Simulation summary

* RbClF (I4/mmm, tetragonal): PBEsol+D3(BJ) CBM effective mass 1.53 m0
* Ga₄Al₂AsSb₅ (P3m1, trigonal): SevenNet-0 (machine-learned potential) stiffness matrix element C44 16.17 GPa, Hill-averaged Poisson ratio 0.325, Vickers hardness (empirical model) 2.694 GPa, longitudinal acoustic velocity (polycrystalline average) 3.775 km/s, transverse wave speed cT in a polycrystalline solid 1.921 km/s, elastic Debye temperature θD 208.4 K